m-ZrO2, Ba_Zr, spin-polarized, total moment 0 μB at charge state 0 and 1 μB at charge state -1 by r²SCAN (remark: one charge is never the lowest (negative U); from an extrapolated curve; such values missed their lab check) => reorganization energy in charge state 0, from the optimized geometry of charge state -1 2.13 eV, Huang-Rhys parameter for charge state 0, from the relaxed geometry of charge state -1 47, reorganization energy in charge state -1, from the optimized geometry of charge state 0 3.59 eV, Huang-Rhys parameter for charge state -1, from the relaxed geometry of charge state 0 120
cubic BAs (No. 216), V_As, spin-polarized, total moment 0 μB at charge state +1 and 1 μB at charge state 0 by r²SCAN (remark: the same atoms are lower as another defect; such values missed their lab check) => reorganization energy in charge state +1, from the optimized geometry of charge state 0 0.06 eV, Huang-Rhys parameter for charge state +1, from the relaxed geometry of charge state 0 2.0, effective phonon frequency ħΩ for charge state +1 in the +1/0 configuration coordinate diagram 28 meV, reorganization energy in charge state 0, from the optimized geometry of charge state +1 0.06 eV, Huang-Rhys parameter for charge state 0, from the relaxed geometry of charge state +1 2.0, effective phonon frequency ħΩ for charge state 0 in the +1/0 configuration coordinate diagram 28 meV
bixbyite In2O3 (Ia-3), Se on O's site, net spin 0 μB at charge +4 and 1 μB at charge +3 by DD-r2SCAN (remark: it has rearranged away from the named sites; one charge is never the lowest (negative U); from an extrapolated curve; such values missed their lab check) => reorganization energy in charge state +3, from the optimized geometry of charge state +4 1.85 eV, Huang-Rhys parameter for charge state +3, from the relaxed geometry of charge state +4 75
rutile TiO2, Os_Ti, spin-polarized, total moment 1 μB at charge state +3 and 2 μB at charge state +2 by DD-r2SCAN (remark: depends on the cell's size; such values missed their lab check) => reorganization energy in charge state +3, from the optimized geometry of charge state +2 0.75 eV, Huang-Rhys parameter for charge state +3, from the relaxed geometry of charge state +2 14, effective phonon frequency ħΩ for charge state +3 in the +3/+2 configuration coordinate diagram 44 meV, reorganization energy in charge state +2, from the optimized geometry of charge state +3 0.72 eV, Huang-Rhys parameter for charge state +2, from the relaxed geometry of charge state +3 13, effective phonon frequency ħΩ for charge state +2 in the +3/+2 configuration coordinate diagram 44 meV